Computed values

crystal	system	method	remark	result
H-passivated Si(111) slab, one H per top Si atom, with 5.2 HF per square nanometre adsorbed on it	1.15 nm² cell	r2SCAN+rVV10	a rebuilt layer, which a real surface needn't reach	mean Bader charge (added F bonded to 1 Si) -0.87 e; mean F-Si bond length (added F bonded to 1 Si) 1.591 Å
amorphous SiO2 with free OH (rearranged, 4.1 HF adsorbed per nm²)	1.45 nm² cell	r2SCAN+rVV10	a rebuilt layer, which a real surface needn't reach; one patch of a glass that a learned potential made	mean Bader charge (added H bonded to 1 O) 0.63 e; mean H-O bond length (added H bonded to 1 O) 0.969 Å
initially clean beta-Si3N4(10-10) after adsorption of 6.8 × 10¹⁴ HCl molecules/cm²	1.32 nm² cell	r2SCAN+rVV10	a rebuilt layer, which a real surface needn't reach	mean Bader charge (added H bonded to 1 N) 0.42 e; mean H-N bond length (added H bonded to 1 N) 1.013 Å
hydroxylated anatase TiO2(001) with a terminal OH coverage of 4.7 per nm², in which 4.7 OH per nm² have been replaced by Cl	1.28 nm² cell	r2SCAN+rVV10	-	mean Bader charge (added Cl bonded to 1 Ti) -0.53 e; mean Cl-Ti bond length (added Cl bonded to 1 Ti) 2.212 Å
initially clean α-Al2O3(0001) surface after adsorption of 5.1 HCl molecules per nm²	1.37 nm² cell	r2SCAN+rVV10	-	mean Bader charge (added H bonded to 1 O) 0.63 e; mean H-O bond length (added H bonded to 1 O) 0.974 Å
initially bare wurtzite-structure ZnO(10-10) in which each of 8.9 O per nm² has been replaced by 2 F	1.34 nm² cell	r2SCAN+rVV10	-	mean Bader charge (added F bonded to 4 Zn, with at least one of those over 0.6 Å above it) -0.79 e; mean F-Zn bond length (added F bonded to 4 Zn, with at least one of those over 0.6 Å above it) 2.187 Å
amorphous HfO2 with 6.7 OH/nm² after adsorption of 1.7 HF/nm²	1.20 nm² cell	r2SCAN+rVV10	a rebuilt layer, which a real surface needn't reach; one patch of a glass that a learned potential made	mean Bader charge (added F bonded to 1 Hf) -0.77 e; mean F-Hf bond length (added F bonded to 1 Hf) 1.991 Å
AlN(10-10), with one OH on each top Al and one H on each top N, after adsorbing 2.2 HCl per nm²	0.93 nm² cell	r2SCAN+rVV10	a rebuilt layer, which a real surface needn't reach; the starting surface has a lower form	mean Bader charge (added Cl bonded to 1 Al) -0.85 e; mean Cl-Al bond length (added Cl bonded to 1 Al) 2.146 Å
hydroxylated (-111)-oriented monoclinic ZrO2 with 4.5 bridging OH nm⁻², plus 4.5 adsorbed HF nm⁻²	1.33 nm² cell	r2SCAN+rVV10	a rebuilt layer, which a real surface needn't reach	mean Bader charge (added H bonded to 1 O) 0.62 e; mean H-O bond length (added H bonded to 1 O) 0.970 Å
Si0.5Ge0.5(100)(2×1) with one H per dimer atom, after H-to-I exchange of 4.9 H/nm²	1.23 nm² cell	r2SCAN+rVV10	one random arrangement of the alloy	mean Bader charge (added I bonded to 1 Ge) -0.32 e; mean I-Ge bond length (added I bonded to 1 Ge) 2.538 Å
hydroxylated rutile SnO2(110), with 4.7 terminal OH and 4.7 bridging OH per nm², after adsorbing 0.8 HCl per nm²	1.29 nm² cell	r2SCAN+rVV10	sensitive to the slab's thickness	mean Bader charge (added H bonded to 1 O) 0.66 e; mean H-O bond length (added H bonded to 1 O) 1.042 Å
hydroxylated bixbyite In2O3(111), with 3.4 bridging OH per nm², after replacing 2.3 OH per nm² by Br	1.78 nm² cell	r2SCAN+rVV10	-	mean Bader charge (added Br bonded to 2 In) -0.62 e; mean Br-In bond length (added Br bonded to 2 In) 2.827 Å